Calculated properties

Within HSE03, Na4O12I3Br (R3) (remark: doubtful: it includes the strain energy of another functional's geometry) is found to have a ΔH$_{mix}$ relative to NaO$_{3}$Br (P213) and NaO$_{3}$I (P213) of 3.374 meV atom⁻¹.